DFT results

La2Al2S in R-3m; PET-MAD-S 1.6 (machine-learned potential); second-order elastic constant C44: 42.70 GPa; Poisson's ratio (Hill): 0.264; aggregate compressional wave velocity VP: 4.969 km s⁻¹; S-wave velocity of the polycrystalline material: 2.813 km s⁻¹; Debye temperature (elastic): 314.7 K
ordered Mg0.75Hg0.25O in P-6m2, No. 187; BEEF-vdW; second-order elastic constant C44: 44.93 GPa; Poisson's ratio (Hill): 0.402
Ta2Mo3C2N3 in P-6m2, No. 187; MACE-MPA-0 (machine-learned potential); second-order elastic constant C44: 92.88 GPa; Poisson's ratio (Hill): 0.347; aggregate compressional wave velocity VP: 7.018 km s⁻¹; S-wave velocity of the polycrystalline material: 3.397 km s⁻¹; Debye temperature (elastic): 518.3 K
Sr2Pd in I4/mcm, No. 140; PET-MAD-S 1.6 (machine-learned potential); second-order elastic constant C44: 6.37 GPa; Poisson's ratio (Hill): 0.316; aggregate compressional wave velocity VP: 3.126 km s⁻¹; S-wave velocity of the polycrystalline material: 1.622 km s⁻¹; Debye temperature (elastic): 167.8 K
HfTiMnIr in P4mm; MACE-MPA-0 (machine-learned potential); second-order elastic constant C44: 75.88 GPa; Poisson's ratio (Hill): 0.303; aggregate compressional wave velocity VP: 4.608 km s⁻¹; S-wave velocity of the polycrystalline material: 2.449 km s⁻¹; Debye temperature (elastic): 329.0 K
PdPt3Zn4 in P4/mmm, No. 123; PET-OMAD-S (machine-learned potential); second-order elastic constant C44: 81.87 GPa; Poisson's ratio (Hill): 0.335; aggregate compressional wave velocity VP: 4.311 km s⁻¹; S-wave velocity of the polycrystalline material: 2.149 km s⁻¹; Debye temperature (elastic): 298.8 K
CoAg5 in P4/mmm; EAM (force field); second-order elastic constant C44: 52.60 GPa; Poisson's ratio (Hill): 0.351; aggregate compressional wave velocity VP: 3.978 km s⁻¹; S-wave velocity of the polycrystalline material: 1.906 km s⁻¹; Debye temperature (elastic): 252.5 K
HgZn3Se3Te in P3m1, No. 156; DFT-PBEsol; second-order elastic constant C44: 17.00 GPa; Poisson's ratio (Hill): 0.334; aggregate compressional wave velocity VP: 3.625 km s⁻¹; S-wave velocity of the polycrystalline material: 1.809 km s⁻¹; Debye temperature (elastic): 206.2 K
Ba2AuO2Br in R-3m, No. 166; PET-OMAD-S (machine-learned potential); second-order elastic constant C44: 9.70 GPa; Poisson's ratio (Hill): 0.366; aggregate compressional wave velocity VP: 3.157 km s⁻¹; S-wave velocity of the polycrystalline material: 1.452 km s⁻¹; Debye temperature (elastic): 163.4 K
Mg5SSeTe3 in R3m, No. 160; PET-MAD-S 1.6 (machine-learned potential); second-order elastic constant C44: 13.01 GPa; Poisson's ratio (Hill): 0.332; aggregate compressional wave velocity VP: 4.220 km s⁻¹; S-wave velocity of the polycrystalline material: 2.119 km s⁻¹; Debye temperature (elastic): 228.3 K
Ti5Pt3 in P-4m2, No. 115; EAM (force field); second-order elastic constant C44: 19.31 GPa; Poisson's ratio (Hill): 0.399; aggregate compressional wave velocity VP: 4.394 km s⁻¹; S-wave velocity of the polycrystalline material: 1.802 km s⁻¹; Debye temperature (elastic): 237.3 K
ordered Mg0.5Zn0.5Cu in Fm-3m, No. 225; DFT (LDA); second-order elastic constant C44: 85.12 GPa; Poisson's ratio (Hill): 0.344
Ca2MgNSb in P4/mmm, No. 123; PET-OMAD-S (machine-learned potential); second-order elastic constant C44: 68.94 GPa; Poisson's ratio (Hill): 0.180; aggregate compressional wave velocity VP: 5.957 km s⁻¹; S-wave velocity of the polycrystalline material: 3.722 km s⁻¹; Debye temperature (elastic): 448.4 K
NaCdP in P4/nmm, No. 129; PET-OMAD-S (machine-learned potential); second-order elastic constant C44: 17.42 GPa; Poisson's ratio (Hill): 0.291; aggregate compressional wave velocity VP: 3.946 km s⁻¹; S-wave velocity of the polycrystalline material: 2.141 km s⁻¹; Debye temperature (elastic): 254.9 K
Rb2TeO4 in I4/mmm, No. 139; MACE-MPA-0 (machine-learned potential); second-order elastic constant C44: 18.41 GPa; Poisson's ratio (Hill): 0.246; aggregate compressional wave velocity VP: 4.444 km s⁻¹; S-wave velocity of the polycrystalline material: 2.580 km s⁻¹; Debye temperature (elastic): 330.6 K
Hf2Zr3MoN6 in P-62m, No. 189; SevenNet-l3i5 (machine-learned potential); second-order elastic constant C44: 116.1 GPa; Poisson's ratio (Hill): 0.302; aggregate compressional wave velocity VP: 6.671 km s⁻¹; S-wave velocity of the polycrystalline material: 3.553 km s⁻¹; Debye temperature (elastic): 519.0 K
Hf2MoPt in P4/mmm; PET-MAD-S 1.6 (machine-learned potential); second-order elastic constant C44: 59.05 GPa; Poisson's ratio (Hill): 0.343; aggregate compressional wave velocity VP: 3.938 km s⁻¹; S-wave velocity of the polycrystalline material: 1.923 km s⁻¹; Debye temperature (elastic): 245.0 K
MgSc2SiO6 in R3, No. 146; SevenNet-0 (machine-learned potential); second-order elastic constant C44: 85.47 GPa; Poisson's ratio (Hill): 0.284; aggregate compressional wave velocity VP: 8.654 km s⁻¹; S-wave velocity of the polycrystalline material: 4.753 km s⁻¹; Debye temperature (elastic): 724.3 K
Sc2RuFe in P4/mmm, No. 123; PET-OMat-S (machine-learned potential); second-order elastic constant C44: 36.84 GPa; Poisson's ratio (Hill): 0.246; aggregate compressional wave velocity VP: 4.270 km s⁻¹; S-wave velocity of the polycrystalline material: 2.479 km s⁻¹; Debye temperature (elastic): 323.7 K
CaB2TiO6 in R-3c, No. 167; MACE-MPA-0 (machine-learned potential); second-order elastic constant C44: 26.92 GPa; Poisson's ratio (Hill): 0.313; aggregate compressional wave velocity VP: 7.627 km s⁻¹; S-wave velocity of the polycrystalline material: 3.976 km s⁻¹; Debye temperature (elastic): 598.0 K
NiCuAl2 in R3m, No. 160; EAM (force field) (remark: doubtful: it relaxed to a cell whose proportions differ from the given one's by over 8%); second-order elastic constant C44: 23.30 GPa; Poisson's ratio (Hill): 0.348; aggregate compressional wave velocity VP: 4.628 km s⁻¹; S-wave velocity of the polycrystalline material: 2.233 km s⁻¹; Debye temperature (elastic): 309.7 K
NiCu2Pt in P4/mmm, No. 123; EAM (force field); second-order elastic constant C44: 87.38 GPa; Poisson's ratio (Hill): 0.352; aggregate compressional wave velocity VP: 4.375 km s⁻¹; S-wave velocity of the polycrystalline material: 2.088 km s⁻¹; Debye temperature (elastic): 308.1 K
NaAgTe in F-43m, No. 216; DFT-PBEsol; second-order elastic constant C44: 15.59 GPa; Poisson's ratio (Hill): 0.339; aggregate compressional wave velocity VP: 3.191 km s⁻¹; S-wave velocity of the polycrystalline material: 1.575 km s⁻¹; Debye temperature (elastic): 177.2 K
Al5P2As2Sb in I-4m2, No. 119; GFN1-xTB (tight binding); second-order elastic constant C44: 6.48 GPa; Poisson's ratio (Hill): 0.399; Vickers hardness (empirical model): 2.271 GPa; aggregate compressional wave velocity VP: 5.041 km s⁻¹; S-wave velocity of the polycrystalline material: 2.066 km s⁻¹; Debye temperature (elastic): 248.2 K